According to r2SCAN+rVV10, F-43m AlP(110) on P63/mmc CuAlO2(10-10) has a work of separation of 1.02 J/m², a shortest distance across of 1.85 Å and an interface dipole of 0.690 eV.

At the r2SCAN+rVV10 level, the trigonal MgI2(01-11)/marcasite-type OsSb2(010) interface shows a work of separation of 0.266 J/m², a shortest distance across of 2.96 Å and an interface dipole of -0.0480 eV.

According to r2SCAN+rVV10, Fm-3m SrO(100) on Fm-3m KF(100) has a work of separation of 0.925 J/m², a shortest distance across of 2.59 Å and an interface dipole of 0.852 eV.

At the r2SCAN+rVV10 level, the cubic SrTiO3(110)/B3 BeTe(110) interface shows a work of separation of 1.53 J/m², a shortest distance across of 1.56 Å and an interface dipole of -1.73 eV.

At the r2SCAN+rVV10 level, P42/nmc ZrO2(001) on Cmce Ta3I7(001) shows a work of separation of 0.183 J/m², a shortest distance across of 3.18 Å and an interface dipole of 0.508 eV.

At the r2SCAN+rVV10 level, the cubic KCl(100)/cubic SrTiO3(100) interface shows a work of separation of 0.380 J/m², a shortest distance across of 2.67 Å and an interface dipole of -0.441 eV.

According to r2SCAN+rVV10, a Pt(001)/polar orthorhombic hafnia-type ZrO2(210) stack (remark: this method failed a lab check: a work of adhesion's change between two substrates) has a work of separation of 1.76 J/m², a work of adhesion (at most twice the metal's surface energy) of 1.76 J/m² and a contact angle of 107 degrees.

At the r2SCAN+rVV10 level, Fm-3m SrF2(111) on Fd-3m Ge(111) shows a work of separation of 0.361 J/m², a shortest distance across of 3.35 Å and an interface dipole of -0.0656 eV.